With r²SCAN+D3(BJ), we obtain for NbO<sub>5</sub>V (Pmn2<sub>1</sub>, orthorhombic) (remark: doubtful: the cell and its end members may not have kept one structure) an energy of mixing ΔE<sub>mix</sub> (reference states: V<sub>2</sub>O<sub>5</sub> and Nb<sub>2</sub>O<sub>5</sub>, both in space group Pmmn) of 22.30 meV/atom. Calculations on a sheet of CrSeBr (P3m1) (2 layers) with rVV10 yield a calculated E<sub>g</sub> of 1.07 eV. With vdW-DF2, we obtain for the (100) IrSrTa surface (P4/nmm, tetragonal) (4.5 Å film) an electron work function of 1.92 eV. Calculations on a Pb<sub>Sn</sub> center in B<sub>2</sub>O<sub>6</sub>RaSn (R-3, rhombohedral) (1 in 7) with r²SCAN+rVV10+SOC (remark: doubtful: it includes the strain energy of another functional's geometry) yield a substitution energy E<sub>sub</sub> of 3.24 eV. With DFT-PBEsol, we obtain for the (0001) BaPb<sub>3</sub> surface (R-3m, rhombohedral) (14.3 Å film) an electron work function of 3.21 eV. Calculations on the (10-11) Fe<sub>6</sub>V<sub>7</sub> surface (R-3m, rhombohedral) (11.9 Å film) with DFT-r2SCAN (remark: doubtful) yield a magnetic moment per atom of 1.00 Bohr magnetons per atom. Calculations on Hf2TlC (P63/mmc) with DFT-r2SCAN yield a cell volume per atom of 17.8 Å^3/atom. Calculations on AlCuNi (Cmcm, orthorhombic) with DFT (LDA) yield an electronic DOS in a window of about ±0.2 eV centered on the Fermi energy of 0.303 states/eV per atom.